DFT results

model 2 of the SiO2/Si(001) interface, Si dangling bond (backed by three Si, a centre of the Pb family) with added F near the interface, 1.3 Å on the silicon side of interface no. 2; hybrid DFT (HSE06) (remark: one site in one model); M_tot (spin) for charge state 0 0.00 Bohr magnetons; length of the shortest bond formed by the F atom, with Si, charge state 0 1.625 Å; Q(F) from IAO analysis, charge state 0 -0.55 e
RuO4 adsorbed on the bare (111) facet of Al, not dissociated, surface concentration 0.91E14 cm-2; r2SCAN+rVV10 (remark: at best metastable, as a reacted form is lower in r2SCAN+rVV10); adsorption-induced work function change 0.85 eV; absolute Hirshfeld spin moment of the adsorbate 0.84 Bohr magnetons
transition state of the gas-phase ligand exchange Si(CH3)3(N(CH3)2) + SiCl(CH3)3 → SiCl(CH3)2(N(CH3)2) + Si(CH3)4, S = 0 pathway, step 1 of 2; ωB97X-D3(BJ); magnitude of ν_imag 179 cm^-1; r(H–Si) for the extra bond linking the two reactants 1.93 Å; order of the additional hydrogen-silicon bond between the two reacting species from Mayer analysis 0.16; r(H–Cl) for the extra bond linking the two reactants 2.01 Å; order of the additional hydrogen-chlorine bond between the two reacting species from Mayer analysis 0.16; sum of Hirshfeld atomic charges Σq over the fragment from reactant 1 0.17 e
amorphous gallium zinc oxide with an atomic Ga:Zn ratio of 2:1, O atom (bonded to 3 Ga; 3.96 Å from the defect) at an O vacancy with one H 3.4 Å away (charge +1; as H on metal; the missing O was bonded to 2 Ga and 1 Zn; the metals nearest to the vacant site are Ga at 1.7 Å, Ga at 2.0 Å, Zn at 2.1 Å, Ga at 3.3 Å and Zn at 3.4 Å); LAK on r2SCAN geometries (remark: such values missed their lab check; a learned potential made the glass); ¹⁷O quadrupolar coupling constant C_Q 5.85 MHz
titanium disilicide (TiSi2) (Cmcm, no. 63), vacancy-mediated Ru diffusion, substituting for Ti, with an Ti vacancy partner, cell setting a < c < b; DFT (r2SCAN) (remark: this method missed its lab check; an upper bound); activation energy for diffusion with a frozen-in vacancy concentration 4.24 eV
Al4Sb3As (P-43m, no. 215), C on the Al site (C_{Al}), ordered alloy; r2SCAN+rVV10 with HSE06 band edges (remark: this method missed its lab check); maximum stable charge state, q_max 1 e; lowest thermodynamically stable charge state -1 e
wurtzite zinc oxide (P63mc, no. 186), defect pair of Na on the Zn site and N on the O site (Na_{Zn}–N_{O}), charge +2, spin 1, about C1 symmetry, nucleus: O with 4 Zn at 1.93 to 1.98 Å, 3.15 Å from the atom with the most spin; DD-PBE0 on HSE06 geometries; isotropic ¹⁷O HFCC -3.74 MHz; axial component of the ¹⁷O hyperfine tensor, (A∥ − A_iso)/2 -1.49 MHz; eQV_zz/h at the ¹⁷O nucleus -0.52 MHz; spin density integrated over the atom's Voronoi cell 0.015 electrons
ruthenium aluminide (RuAl) (Pm-3m, no. 221), H-O interstitial pair, CsCl-type structure, 108-site supercell; RPBE on rescaled r2SCAN geometries (remark: not checked against measurements; only an order of magnitude, with no vibrational entropy); log₁₀ K_pair at 100 °C (dilute-limit equilibrium ratio of pair concentration to the product of isolated-solute concentrations, all per host atom) 0.8; log₁₀ K_pair at 400 °C (dilute-limit equilibrium ratio of pair concentration to the product of isolated-solute concentrations, all per host atom) 0.6